Computed values

Crystal & Symmetry & Case & Functional & Remark & Result \\
\hline
ordered InP0.625As0.25Sb0.125 & Amm2 & neutral In vacancy (site 2 of 4), 32 atoms per supercell & r2SCAN & - & mean radial displacement of the defect's first coordination shell (positive outward) -0.654 Å; largest host-atom relaxation distance 2.369 Å \\
AlZr3C2 MAX phase & - & Sn incorporated on the Al sublattice, 1 in every 6 substituted & SevenNet-l3i5 (machine-learned potential) & - & energy of substitution -0.56 eV \\
GeSiN2O & Cc & (010) face, film 11.3 angstroms in thickness & LDA & - & valence band maximum below the vacuum level 6.84 eV \\
CsSbF4 & C2 & - & HSE06 & - & closest atom–atom distance 1.936 Å \\
Al4Cu2Ag & R-3m & - & r2SCAN & - & cell length a 2.787 Å; c 46.14 Å \\
In3Rh2 & - & thin film exposing the (0001) face, thickness ~11 Å, Cd replacing the outermost In atoms & PBEsol & - & DOS within ~0.2 eV of EF 0.592 states/eV per atom \\
La2Pd6BSn & C2/m & neutral interstitial Sn, 30-atom supercell, referenced to the pure elements & r2SCAN+D3(BJ)+SOC & doubtful: it includes the strain energy of another functional's geometry & formation energy 0.16 eV \\
PtMo2Nb & P4_2/mmc & neutral Mo-on-Pt antisite defect, 32-atom supercell, referenced to the pure elements & PET-OMAD-S (machine-learned potential) & - & formation energy 0.96 eV \\
PdCs2S2 & Cmc2_1 & (100) face, film 3.7 angstroms in thickness & HSE06 & - & calculated Eg 1.69 eV \\
CuPdBa2P2 & P-6m2 & (11-20) face, film 4.2 angstroms in thickness & PBEsol & - & vacuum work function 2.89 eV \\
CaScSb & I4/mmm & (001) surface, 16.0 Å film & LDA & - & DOS within ~0.2 eV of EF 1.229 states/eV per atom \\
Cd3ZnS4 & R3m & - & Stillinger-Weber (force field) & - & mean atomic volume 23.4 Å^3/atom \\
B2NP & Pmc2_1 & S incorporated on the P sublattice, 1 in every 16 substituted & PBEsol & doubtful: the cell isn't fully relaxed & energy of substitution 1.35 eV \\
RhRu5 & R32 & - & HSE06 & doubtful: it includes the strain energy of another functional's geometry & ΔHf 0.02 eV per atom \\
Al9NbTi2 & Immm & - & PET-MAD-S 1.6 (machine-learned potential) & - & lowest optical phonon frequency at Γ (imaginary shown as negative) 172.7 cm⁻¹ \\
MoNa4N2O2 & P-1 & Cl incorporated on the O sublattice (4-fold site), 1 in every 8 substituted & PBE0 & - & calculated widest band gap in the vicinity of the Fermi level 2.317 eV; calculated energy gap between occupied and unoccupied states 2.317 eV; cell spin magnetic moment 1 Bohr magnetons \\
Ru2B3 & P6_3/mmc & Na incorporated on the Ru sublattice, 1 in every 16 substituted & r2SCAN+D3(BJ) & - & energy of substitution 5.03 eV \\
MoFr2OCl5 & I4mm & (100) face, film 3.6 angstroms in thickness & BEEF-vdW & - & conduction band minimum below the vacuum level 4.43 eV \\
Ag8Y & I4/mmm & (110) face, film 6.2 angstroms in thickness & r2SCAN & - & DOS within ~0.2 eV of EF 0.369 states/eV per atom \\
Bi2MnMgS4Br2 & C2/m & (100) face, film 12.5 angstroms in thickness & r2SCAN & not the ground state & E_surf 0.40 J m-2 \\
NiPt5Co4 & P4/mmm & - & EAM (force field) & without LO-TO splitting & top zone-centre optical mode 245 cm⁻¹ \\
TcCaF6 & Fm-3m & (110) face, film 8.8 angstroms in thickness & mBEEF & - & DOS within ~0.2 eV of EF 1.515 states/eV per atom \\
RuRb2Cl4Br2 & I4/mmm & (100) face, film 14.2 angstroms in thickness & HSE06 & doubtful & calculated Eg 1.51 eV \\
Ba2UCuO6 & I4/m & - & r2SCAN & - & calculated widest band gap in the vicinity of the Fermi level 1.170 eV; calculated energy gap between occupied and unoccupied states 1.170 eV \\
Ag5Pd3 & Cmmm & - & r2SCAN & - & cell length a 7.908 Å; cell parameter along the b axis 8.133 Å; c 4.055 Å \\
ZnSc3O & P6_3/m & - & HSE06 & - & DOS within ~0.4 eV of EF 0.664 states/eV per atom \\
BaHfAs2 & P63/mmc & - & PET-OMat-S (machine-learned potential) & - & bulk modulus B0 64 GPa \\
GaVHf & - & thin film exposing the (100) face, film thickness ~9 Å, plane indexed on the ordered lattice & HSE06 & - & vacuum work function 3.89 eV \\
PtCaP & P-3m1 & neutral P vacancy, 54 atoms per supercell & r2SCAN & - & mean radial displacement of the defect's first coordination shell (positive outward) -0.673 Å; largest host-atom relaxation distance 0.673 Å \\
Al4Ga3N7 & R3m & - & vdW-DF3-opt2 & - & calculated widest band gap in the vicinity of the Fermi level 2.774 eV; calculated energy gap between occupied and unoccupied states 2.774 eV \\
Rh2LaSi2N & I4/mmm & - & SOGGA & doubtful: it includes the strain energy of another functional's geometry & ΔHf -1.22 eV per atom \\
In3Ag8Sr3 & C2/m & neutral Sr vacancy (17-fold site), 28-atom supercell, referenced to the pure elements & r2SCAN & - & formation energy 2.82 eV \\